Calculated properties

According to DFT-r2SCAN, a freestanding NW (wire axis ∥ [100], D = 0.58 nm) of hafnium disilicide (HfSi2) [No. 63] (6 atoms per repeat, as Hf2Si4, 300 K, current along the wire) (remark: not checked against measurements; magnetic here, unlike the bulk, perhaps spuriously; another spin state competes) has a ballistic conductance G_b with E_F shifted by -0.2 eV of 3.42 G₀, a ballistic conductance G_b with E_F shifted by -0.1 eV of 3.49 G₀, a ballistic conductance G_b with E_F shifted by +0.1 eV of 2.85 G₀ and a ballistic conductance G_b with E_F shifted by +0.2 eV of 1.78 G₀.
At the DFT-r2SCAN level, a freestanding NW (wire axis ∥ [2-1-10], D = 1.06 nm) of Cu2Al3 [No. 164] (25 atoms per repeat, as Al15Cu10, 300 K, current along the wire) (remark: not checked against measurements; magnetic here, unlike the bulk, perhaps spuriously; not relaxed again in its lowest spin state; another spin state competes) shows a ballistic conductance G_b of 7.24 G₀, an area-normalized ballistic conductance of 0.634 ×10¹⁵ S/m², a ballistic conductance per area normalized to the bulk value of 1.16, an electrical conductivity normalized to the bulk value for the same constant relaxation time of 0.874 and a fraction of the ballistic conductance carried by the more conductive spin channel of 53 %.
According to DFT-r2SCAN, a freestanding NW (wire axis ∥ [100], D = 0.47 nm) of zirconium trialuminide (Al3Zr) [No. 139] (D023 structure, 4 atoms per repeat, as Al3Zr, 300 K, current along the wire) (remark: not checked against measurements; magnetic here, unlike the bulk, perhaps spuriously; functionals differ widely on its moments) has a ballistic conductance G_b of 1.13 G₀, an area-normalized ballistic conductance of 0.508 ×10¹⁵ S/m², a ballistic conductance per area normalized to the bulk value of 1.17, an electrical conductivity normalized to the bulk value for the same constant relaxation time of 0.652 and a G↑/(G↑ + G↓) in the ballistic limit (↑ = majority spin) of 56 %.
According to DFT-r2SCAN, a freestanding NW (wire axis ∥ [10-10], D = 0.79 nm) of Al3Ir [No. 194] (24 atoms per repeat, as Al18Ir6, 300 K, current along the wire) (remark: not checked against measurements) has a ballistic conductance G_b of 3.98 G₀, an area-normalized ballistic conductance of 0.622 ×10¹⁵ S/m², a ballistic conductance per area normalized to the bulk value of 2.66 and an electrical conductivity normalized to the bulk value for the same constant relaxation time of 2.05.
According to RPBE on rescaled r2SCAN geometries, a freestanding NW (wire axis ∥ [110], D = 1.58 nm) of niobium phosphide (NbP) [No. 109] (58 atoms per repeat, as Nb29P29, 300 K, current along the wire) (remark: not checked against measurements; partly reconstructed from the ideal cut; functionals differ widely on its moments) has a ballistic conductance G_b with E_F shifted by -0.2 eV of 4.78 G₀, a ballistic conductance G_b with E_F shifted by -0.1 eV of 5.30 G₀, a ballistic conductance G_b with E_F shifted by +0.1 eV of 4.36 G₀ and a ballistic conductance G_b with E_F shifted by +0.2 eV of 4.33 G₀.
At the DFT-r2SCAN level, a freestanding NW (wire axis ∥ [110], D = 2.03 nm) of scandium trialuminide (Al3Sc) [No. 221] (110 atoms per repeat, as Al82Sc28, 300 K, current along the wire) (remark: not checked against measurements; a slightly lower magnetic state may exist) shows a ballistic conductance G_b of 12.5 G₀, an area-normalized ballistic conductance of 0.298 ×10¹⁵ S/m², a ballistic conductance per area normalized to the bulk value of 0.522 and an electrical conductivity normalized to the bulk value for the same constant relaxation time of 0.176.
At the PBEsol on rescaled r2SCAN geometries level, a freestanding NW (wire axis ∥ [110], D = 0.42 nm) of molybdenum (Mo) [No. 229] (4 atoms per repeat, 300 K, current along the wire) (remark: not checked against measurements) shows a ballistic conductance G_b with E_F shifted by -0.2 eV of 4.00 G₀, a ballistic conductance G_b with E_F shifted by -0.1 eV of 4.00 G₀, a ballistic conductance G_b with E_F shifted by +0.1 eV of 4.47 G₀ and a ballistic conductance G_b with E_F shifted by +0.2 eV of 4.40 G₀.
At the DFT-r2SCAN level, a free-standing 0.58 nm diameter [10-10] nanowire of TaSi2 [P6222] (15 atoms per repeat, as Ta5Si10, 300 K, current along the wire) (remark: not checked against measurements; partly reconstructed from the ideal cut; another spin state competes) shows a ballistic conductance G_b of 1.78 G₀, an area-normalized ballistic conductance of 0.527 ×10¹⁵ S/m², a ballistic conductance per area normalized to the bulk value of 1.48 and an electrical conductivity normalized to the bulk value for the same constant relaxation time of 1.80.
At the DFT-r2SCAN level, a freestanding NW (wire axis ∥ [100], D = 0.99 nm) of tantalum nitride (TaN) [No. 225] (32 atoms per repeat, as Ta16N16, 300 K, current along the wire) (remark: not checked against measurements; magnetic here, unlike the bulk, perhaps spuriously; functionals differ widely on its moments) shows a ballistic conductance G_b with E_F shifted by -0.2 eV of 8.54 G₀, a ballistic conductance G_b with E_F shifted by -0.1 eV of 8.94 G₀, a ballistic conductance G_b with E_F shifted by +0.1 eV of 8.50 G₀ and a ballistic conductance G_b with E_F shifted by +0.2 eV of 8.06 G₀.
At the RPBE on rescaled r2SCAN geometries level, a freestanding NW (wire axis ∥ [001], D = 1.23 nm) of titanium disilicide (TiSi2) [No. 63] (30 atoms per repeat, as Ti10Si20, 300 K, current along the wire) (remark: not checked against measurements) shows a ballistic conductance G_b of 4.78 G₀, an area-normalized ballistic conductance of 0.304 ×10¹⁵ S/m², a ballistic conductance per area normalized to the bulk value of 0.832 and an electrical conductivity normalized to the bulk value for the same constant relaxation time of 0.491.
At the RPBE on rescaled r2SCAN geometries level, a free-standing 1.25 nm diameter [2-1-10] nanowire of Re [P63/mmc] (23 atoms per repeat, 300 K, current along the wire) (remark: not checked against measurements) shows a ballistic conductance G_b with E_F shifted by -0.2 eV of 17.1 G₀, a ballistic conductance G_b with E_F shifted by -0.1 eV of 16.0 G₀, a ballistic conductance G_b with E_F shifted by +0.1 eV of 18.2 G₀ and a ballistic conductance G_b with E_F shifted by +0.2 eV of 17.3 G₀.
According to PBEsol on rescaled r2SCAN geometries, a freestanding NW (wire axis ∥ [10-10], D = 1.49 nm) of tungsten carbide (WC) [No. 187] (84 atoms per repeat, as W42C42, 300 K, current along the wire) (remark: not checked against measurements; functionals differ widely on its moments; the k-mesh may miscount a channel) has a ballistic conductance G_b with E_F shifted by -0.2 eV of 3.01 G₀, a ballistic conductance G_b with E_F shifted by -0.1 eV of 3.72 G₀, a ballistic conductance G_b with E_F shifted by +0.1 eV of 4.91 G₀ and a ballistic conductance G_b with E_F shifted by +0.2 eV of 5.08 G₀.
According to PBEsol + non-self-consistent spin-orbit coupling on rescaled r2SCAN geometries, a freestanding NW (wire axis ∥ [110], D = 0.99 nm) of OsAl [No. 221] (24 atoms per repeat, as Al12Os12, 300 K, current along the wire) (remark: not checked against measurements; partly reconstructed from the ideal cut; very sensitive to the Fermi level) has a ballistic conductance G_b with E_F shifted by -0.2 eV of 1.80 G₀, a ballistic conductance G_b with E_F shifted by -0.1 eV of 1.43 G₀, a ballistic conductance G_b with E_F shifted by +0.1 eV of 2.90 G₀ and a ballistic conductance G_b with E_F shifted by +0.2 eV of 4.50 G₀.
According to RPBE on rescaled r2SCAN geometries, a free-standing 0.83 nm diameter [100] nanowire of Nb3Al [Pm-3n] (16 atoms per repeat, as Al4Nb12, 300 K, current along the wire) (remark: not checked against measurements; very sensitive to the Fermi level) has a ballistic conductance G_b with E_F shifted by -0.2 eV of 4.31 G₀, a ballistic conductance G_b with E_F shifted by -0.1 eV of 3.55 G₀, a ballistic conductance G_b with E_F shifted by +0.1 eV of 4.79 G₀ and a ballistic conductance G_b with E_F shifted by +0.2 eV of 4.72 G₀.
According to PBEsol + non-self-consistent spin-orbit coupling on rescaled r2SCAN geometries, a freestanding NW (wire axis ∥ [100], D = 0.77 nm) of diplatinum silicide (Pt2Si) [No. 139] (12 atoms per repeat, as Pt8Si4, 300 K, current along the wire) (remark: not checked against measurements; very sensitive to the Fermi level) has a ballistic conductance G_b of 2.34 G₀, an area-normalized ballistic conductance of 0.389 ×10¹⁵ S/m², a ballistic conductance per area normalized to the bulk value of 0.809 and an electrical conductivity normalized to the bulk value for the same constant relaxation time of 0.181.
According to PBEsol + non-self-consistent spin-orbit coupling on rescaled r2SCAN geometries, a freestanding NW (wire axis ∥ [110], D = 1.49 nm) of purple plague (AuAl2) [No. 225] (41 atoms per repeat, as Al27Au14, 300 K, current along the wire) (remark: not checked against measurements; partly reconstructed from the ideal cut) has a ballistic conductance G_b of 10.6 G₀, an area-normalized ballistic conductance of 0.472 ×10¹⁵ S/m², a ballistic conductance per area normalized to the bulk value of 0.710 and an electrical conductivity normalized to the bulk value for the same constant relaxation time of 0.429.
At the RPBE on rescaled r2SCAN geometries level, a freestanding NW (wire axis ∥ [111], D = 2.41 nm) of aluminum (Al) [No. 225] (199 atoms per repeat, 300 K, current along the wire) (remark: not checked against measurements; the k-mesh may miscount a channel) shows a ballistic conductance G_b with E_F shifted by -0.2 eV of 39.6 G₀, a ballistic conductance G_b with E_F shifted by -0.1 eV of 33.0 G₀, a ballistic conductance G_b with E_F shifted by +0.1 eV of 43.4 G₀ and a ballistic conductance G_b with E_F shifted by +0.2 eV of 45.8 G₀.
At the DFT-r2SCAN level, a free-standing 1.03 nm diameter [10-10] nanowire of Pd2Al3 [P-3m1] (38 atoms per repeat, as Al22Pd16, 300 K, current along the wire) (remark: not checked against measurements) shows a ballistic conductance G_b of 2.84 G₀, an area-normalized ballistic conductance of 0.266 ×10¹⁵ S/m², a ballistic conductance per area normalized to the bulk value of 0.485 and an electrical conductivity normalized to the bulk value for the same constant relaxation time of 0.184.
According to PBEsol on rescaled r2SCAN geometries, a freestanding NW (wire axis ∥ [100], D = 0.62 nm) of Al3Hf [No. 139] (D022 structure, 7 atoms per repeat, as Al5Hf2, 300 K, current along the wire) (remark: not checked against measurements; very sensitive to the Fermi level; run without spin, though it may be magnetic) has a ballistic conductance G_b of 2.80 G₀, an area-normalized ballistic conductance of 0.717 ×10¹⁵ S/m², a ballistic conductance per area normalized to the bulk value of 1.38 and an electrical conductivity normalized to the bulk value for the same constant relaxation time of 0.750.
At the PBEsol + non-self-consistent spin-orbit coupling on rescaled r2SCAN geometries level, a freestanding NW (wire axis ∥ [100], D = 0.81 nm) of iridium monosilicide (IrSi) [No. 62] (20 atoms per repeat, as Ir10Si10, 300 K, current along the wire) (remark: not checked against measurements; partly reconstructed from the ideal cut) shows a ballistic conductance G_b with E_F shifted by -0.2 eV of 1.27 G₀, a ballistic conductance G_b with E_F shifted by -0.1 eV of 1.50 G₀, a ballistic conductance G_b with E_F shifted by +0.1 eV of 1.27 G₀ and a ballistic conductance G_b with E_F shifted by +0.2 eV of 1.20 G₀.
According to PBEsol on rescaled r2SCAN geometries, a free-standing 1.06 nm diameter [001] nanowire of TiSi [Pnma] (30 atoms per repeat, as Ti15Si15, 300 K, current along the wire) (remark: not checked against measurements) has a ballistic conductance G_b with E_F shifted by -0.2 eV of 3.09 G₀, a ballistic conductance G_b with E_F shifted by -0.1 eV of 4.37 G₀, a ballistic conductance G_b with E_F shifted by +0.1 eV of 2.93 G₀ and a ballistic conductance G_b with E_F shifted by +0.2 eV of 2.64 G₀.
According to PBEsol on rescaled r2SCAN geometries, a freestanding NW (wire axis ∥ [100], D = 1.32 nm) of ScAl [No. 221] (24 atoms per repeat, as Al12Sc12, 300 K, current along the wire) (remark: not checked against measurements) has a ballistic conductance G_b of 8.12 G₀, an area-normalized ballistic conductance of 0.468 ×10¹⁵ S/m², a ballistic conductance per area normalized to the bulk value of 1.26, an electrical conductivity normalized to the bulk value for the same constant relaxation time of 0.743 and a G↑/(G↑ + G↓) in the ballistic limit (↑ = majority spin) of 50 %.
At the DFT-r2SCAN level, a freestanding NW (wire axis ∥ [110], D = 0.65 nm) of ditantalum silicide (Ta2Si) [No. 140] (18 atoms per repeat, as Ta12Si6, 300 K, current along the wire) (remark: not checked against measurements; magnetic here, unlike the bulk, perhaps spuriously; gapped, so only thermal carriers conduct and the value is very unsure) shows a ballistic conductance G_b of 0.230 G₀, an area-normalized ballistic conductance of 0.0539 ×10¹⁵ S/m², a ballistic conductance per area normalized to the bulk value of 0.132 and an electrical conductivity normalized to the bulk value for the same constant relaxation time of 0.0836.
At the PBEsol on rescaled r2SCAN geometries level, a free-standing 1.02 nm diameter [100] nanowire of Al3Ti [I4/mmm] (D022 structure, 20 atoms per repeat, as Al15Ti5, 300 K, current along the wire) (remark: not checked against measurements; functionals differ widely on its moments) shows a ballistic conductance G_b of 5.17 G₀, an area-normalized ballistic conductance of 0.491 ×10¹⁵ S/m², a ballistic conductance per area normalized to the bulk value of 0.893, an electrical conductivity normalized to the bulk value for the same constant relaxation time of 0.457 and a G↑/(G↑ + G↓) in the ballistic limit (↑ = majority spin) of 44 %.